Calculated properties

compound & system & theory & remark & electrode ε$_2$ (lower principal value, matched to film, tensile +) [%] & max. principal electrode strain for lattice matching to the film (tensile > 0) [%] \\
\hline
wurtzite Al$_{0.86}$Sc$_{0.14}$N(0001) capacitor with short-circuited Al(111) electrodes & 8 cation layers, ordered zigzag chains of the minority cation, mismatch taken up by straining the fcc Al, abrupt interfaces, no domain walls & r2SCAN+rVV10 & not checked against measurements & -0.9 & -0.6 \\
short-circuited CoSi$_2$(111)/wz-Al$_{0.86}$B$_{0.14}$N(0001)/CoSi$_2$(111) heterostructure with each electrode terminated by its Si plane & 8 cation planes thick, ordered alloy (minority cations in zigzag chains), epitaxially strained fluorite-structure CoSi$_2$, ideally abrupt interfaces, single polar domain & r2SCAN+rVV10 & not checked against measurements & 6.8 & 7.1 \\